1. SnRbCsI<sub>6</sub> [No. 216], Ga atom occupying a Sn lattice site (Ga<sub>Sn</sub>), 1 in every 4 substituted: MACE-MPA-0 (machine-learned potential) substitution energy 0.51 eV
2. B1 aluminum nitride (110), 22.9 Å slab: DFT-r2SCAN ionization potential (IP) 4.71 eV; vs measured: AlN (P63mc): ionisation energy 9.5 eV (air-exposed epitaxial film, unchanged after sputter and anneal, synchrotron ARUPS)